Crystal & Symmetry & System & Method & Result \\
\hline
wurtzite gallium nitride & P6_3mc & Ga vacancy neighboring a Be substitutional on Ga, charge -1, spin 3/2, about C1 symmetry, nucleus: Ga with 4 N at 1.93 to 1.97 Å, 1.93 Å from the atom with the most spin & r2SCAN on HSE06 geometries & quadrupole coupling eQVzz/h of ⁶⁹Ga -10.2 MHz; net spin on the atom (in its Voronoi cell) -0.004 electrons \\
beta-gallium oxide & - & Cd substitutional on Ga, charge 0, spin 1/2, on the Ga site with 6 O at a mean 2.00 Å, about C1 symmetry, nucleus: Ga with 6 O at 1.94 to 2.03 Å, 2.02 Å from the atom with the most spin & HSE06 & quadrupole coupling eQVzz/h of ⁶⁹Ga 11.0 MHz; field-gradient asymmetry η 0.79; net spin on the atom (in its Voronoi cell) -0.005 electrons; net s spin on the atom (in its PAW sphere) -0.003 electrons; net p spin on the atom (in its PAW sphere) -0.004 electrons \\